Calculated properties

Crystal  Symmetry  System  Theory  Remark  Result
(11-20) Al3Ir surface  P63/mmc  Na3As structure type, 17.1 Å relaxed slab, surface cell 1×1, mixed Ir+Al terminations, cleavage spacing 2.13 Å, Ir atom lying 0.31 Å below the outermost atom  r2SCAN  -  outward displacement from the ideal bulk position -0.17 Å; in-plane displacement from the bulk position 0.03 Å; q_Bader -4.46 e; shortest Ir-Al interatomic distance 2.358 Å
AlRu  Pm-3m  kink in the step along [1-11] on the (110) surface, unreconstructed (10 7 -2) vicinal slab, 12.0 Å between kinks, 8.9 Å terraces, kink with a surplus of 0.5 Al atoms relative to the crystal and its terraces, 13-fold coordinated Ru (neighbours within 3.09 Å)  PBEsol  -  outward displacement from the bulk position normal to the vicinal surface 0.02 Å; average bond length change relative to bulk -0.1 %; centre of the occupied d band (εd − EF) -2.26 eV
(111) TiSrO3 surface  Pm-3m  cubic perovskite structure, 15.8 Å slab, relaxed in the 1×1 cell, a cut that shares one atomic plane's atoms between the two sides, with O outermost on one side and Sr and O on the other, on the side cut with O outermost, for the O atom 2.21 Å below the outermost atom  r2SCAN  in r2SCAN the structure is unstable, or nearly so, even before it's strained; may depend on the slab's thickness  outward displacement from the ideal bulk position -0.20 Å; in-plane displacement from the bulk position 0.29 Å; q_Bader -1.27 e; shortest O-Ti interatomic distance 1.821 Å
CeO2  Fm-3m  (110) surface, fluorite-type structure, 15.4 Å slab, relaxed in the 1×1 cell, cut between atomic planes 1.92 Å apart, with Ce and O outermost on both sides, for the O atom 1.88 Å below the outermost atom  r2SCAN  may depend on the slab's thickness  outward displacement from the ideal bulk position 0.00 Å; in-plane displacement from the bulk position 0.01 Å; q_Bader -1.19 e; shortest O-Ce interatomic distance 2.212 Å
Mo2C  Pbcn  (001) surface, ζ-Fe2N-type structure, axes a < c < b, 15.6 Å slab, relaxed in the 1×1 cell, a cut that shares one atomic plane's atoms between the two sides, with C outermost on both sides, for the Mo atom 0.83 Å below the outermost atom  r2SCAN  -  outward displacement from the ideal bulk position -0.11 Å; in-plane displacement from the bulk position 0.14 Å; q_Bader 0.67 e; shortest Mo-C interatomic distance 1.94 Å
Pt  Fm-3m  B step (close-packed, with a triangular microfacet) on the (111) surface, vicinal (553), 10.4 Å terraces, step height 1 ML, no reconstruction, Pt site with CN = 11 for r_cut = 3.32 Å  PBEsol  -  outward displacement from the bulk position normal to the vicinal surface 0.16 Å; average bond length change relative to bulk 0.8 %; centre of the occupied d band (εd − EF) -3.06 eV
(001) SiO2 surface  P41212  α-cristobalite structure, 20.7 Å slab, relaxed in the 1×1 cell, cut between atomic planes 0.79 Å apart, with O outermost on both sides, for the O atom 0.85 Å below the outermost atom  r2SCAN  may depend on the slab's thickness; the slab may have begun to change phase, so it may depend on the thickness  outward displacement from the ideal bulk position 0.75 Å; in-plane displacement from the bulk position 1.08 Å; q_Bader -1.62 e; shortest O-Si interatomic distance 1.601 Å
(310) C surface  Fd-3m  1×1 surface supercell, 18.0 Å slab, relaxed, split-plane cleavage (one atomic plane shared by both halves), C site 0.75 Å under the top atom  r2SCAN  -  outward displacement from the ideal bulk position 0.03 Å; in-plane displacement from the bulk position 0.02 Å; q_Bader 0.02 e; minimum C-C distance 1.517 Å